Simulation summary

When Cu substituting for Co at the coincidence interface of Si-terminated CoSi2(111) with Ta-terminated WC-type TaN(0001) (one solute atom per 0.86 nm², matched at 7:12 surface cells, rotated by 10.9°, TaN strained by -2.2% and -2.2%) is calculated with DFT-r2SCAN (remark: not checked against measurements; an idealized interface, with no sites tried inside the TaN; the conductor would break within itself first), the free-surface segregation energy from a substitutional site in bulk CoSi2 (negative if bound) (solute on the CoSi2 fracture surface) is -0.57 eV.